Computed values

Crystal; Symmetry; Case; Functional; Ionization potential (IP) [eV]
La3GaO6; Cmc21; (010) surface, ending in 2 O over O, from the bulk band edges; HSE06; 6.35